DFT results

DFT (PBEsol) predicts that silver replacing zinc (site 2 of 5) in MgZn5O6 (P3m1) (1-in-15 replacement) has a unit-cell parameter a of 3.254 angstrom, a c lattice constant of 15.66 angstrom, a mean dopant-site bond length (CN = 4) of 2.211 angstrom and a ΔV/V (per-atom volumes) of 1.442 %.

r2SCAN meta-GGA predicts that aluminum replacing silicon (next to 4 Si) in GeSi2 (P3m1) (1-in-16 replacement) has a unit-cell parameter a of 3.907 angstrom, a c lattice constant of 9.595 angstrom, a mean dopant-site bond length (CN = 4) of 2.434 angstrom and a ΔV/V (per-atom volumes) of 1.192 %.

DFT (PBEsol) gives iron replacing gallium (site 2 of 2) in In2Ga2As3Sb (R3m) (1-in-8 replacement) a unit-cell parameter a of 4.199 angstrom, a mean dopant-site bond length (CN = 4) of 2.410 angstrom and a ΔV/V (per-atom volumes) of -1.183 %.

DFT (PBEsol) predicts that Si2GeN4 (P21/m) has a unit-cell parameter a of 7.742 angstrom, a b-axis lattice constant of 2.965 angstrom and a c lattice constant of 7.774 angstrom.

DFT (PBEsol) predicts that Mg2CdZn3O6 (P3m1) has a unit-cell parameter a of 3.296 angstrom and a c lattice constant of 15.98 angstrom.

DFT (PBEsol) predicts that MgCdSe2 (I-42d) has a unit-cell parameter a of 6.001 angstrom, a c lattice constant of 12.06 angstrom, a density ρ of 4.507 g/cm³, an avg. NN distance rNN of 2.585 angstrom and a shortest interatomic distance d_min of 2.568 angstrom.

DFT (PBE) gives Zn4S2SeTe (R3m) a unit-cell parameter a of 4.036 angstrom and a c lattice constant of 39.57 angstrom.

DFT (PBEsol) gives ScZnAlO4 (R3m) a unit-cell parameter a of 3.246 angstrom, a c lattice constant of 26.00 angstrom, a density ρ of 4.227 g/cm³, an avg. NN distance rNN of 1.970 angstrom and a shortest interatomic distance d_min of 1.875 angstrom.

DFT (PBE) gives arsenic replacing selenium in pyrite-type PdSe2 (1-in-16 replacement) a unit-cell parameter a of 6.257 angstrom, a mean dopant-site bond length (CN = 4) of 2.539 angstrom and a ΔV/V (per-atom volumes) of -0.543 %.

DFT (PBE) gives silicon replacing germanium (site 1 of 2) in HfZrGe2O8 (I-4) (1-in-4 replacement) a unit-cell parameter a of 4.867 angstrom, a c lattice constant of 10.63 angstrom, a mean dopant-site bond length (CN = 4) of 1.681 angstrom and a ΔV/V (per-atom volumes) of -1.520 %.

DFT (PBE) gives cadmium replacing magnesium in AlB2-type MgB2 (1-in-8 replacement) a unit-cell parameter a of 3.086 angstrom, a c lattice constant of 3.563 angstrom, a mean dopant-site bond length (CN = 12) of 2.560 angstrom and a ΔV/V (per-atom volumes) of 2.057 %.

DFT (PBE) predicts that a free-standing 2D crystal of ZnIn2S4 has a unit-cell parameter a of 3.915 angstrom and a thickness t measured between outermost atomic centres of 9.685 angstrom.

DFT (PBE) predicts that ZnSnSb2 (I-42d) has a unit-cell parameter a of 6.385 angstrom, a c lattice constant of 12.84 angstrom, a density ρ of 5.427 g/cm³, an avg. NN distance rNN of 2.725 angstrom and a shortest interatomic distance d_min of 2.677 angstrom. Experiment gives it a = 6.273, c = 12.546 Å (chalcopyrite, 298 K) and a density of 5.752 g/cm³ (chalcopyrite, X-ray).

r2SCAN meta-GGA predicts that sulfur replacing nitrogen (site 1 of 2) in TaNbN (P31m) (1-in-9 replacement) has a unit-cell parameter a of 5.362 angstrom, a c lattice constant of 4.994 angstrom, a mean dopant-site bond length (CN = 6) of 2.322 angstrom and a ΔV/V (per-atom volumes) of 3.125 %.

r2SCAN meta-GGA predicts that niobium replacing germanium (site 2 of 2) in ZrGe3O8 (Immm) (1-in-6 replacement) has a unit-cell parameter a of 6.108 angstrom, a b-axis lattice constant of 6.403 angstrom, a c lattice constant of 6.509 angstrom, a mean dopant-site bond length (CN = 6) of 2.026 angstrom and a ΔV/V (per-atom volumes) of 3.086 %.

r2SCAN meta-GGA gives germanium replacing bismuth in Na3BiO4 (P2/c) (1-in-4 replacement) a unit-cell parameter a of 5.788 angstrom, a b-axis lattice constant of 6.651 angstrom, a c lattice constant of 5.562 angstrom, a mean dopant-site bond length (CN = 6) of 1.935 angstrom and a ΔV/V (per-atom volumes) of -2.607 %.